DFT results

With transition-state theory on HSE06-D3(BJ)//r2SCAN+rVV10, we obtain for the reaction O-[C4H12NSi]* + MoOCl4 → O-MoCl4(O[C4H12NSi])* at a full inhibitor layer of bis(dimethylamino)dimethylsilane (bound by SiMe2(NMe2)2 + H* → SiC4H12N* + C2H7N; 2.1 per nm²) on amorphous SiO2 surface bearing 4.1 OH groups per nm² (1.45 nm² surface unit cell, gas-phase pressure of 10 Pa) (remark: not checked against measurements; its electronic state is in doubt; one patch of a glass that a learned potential made; the adsorbed precursor is ionized, so this holds only at about one per cell; the slab has a lower form; with estimated vibrations) a log10 of the surface reaction rate constant relative to the adsorbed state, k in s⁻¹, T = 400 °C of -4.4.